First-principles data

gas-phase ion-pair formation e⁻ + B(NMe2) → B⁺ + NMe2⁻ + e⁻
functional: PBE0-D3(BJ)//ωB97X-D3(BJ)
remark: not checked against measurements
thermochemical threshold energy at 0 K: 13.35 eV